Hf₃O (hafnium oxide) (space group No. 167), (112̄3) slab / RPBE / adsorption energy of H by RPBE -1.07 eV